Compound & Method & Remark & Copper interstitial migration energy along the most favorable pathway (HSE06) [eV] \\
\hline
cubic perovskite strontium metagermanate & HSE06 (on a learned potential's structures, which DFT didn't relax again where its forces were small, with any size correction from that potential's own relaxations, and in HSE06's lattice) & here with no correction for the supercell's size & 1.035 \\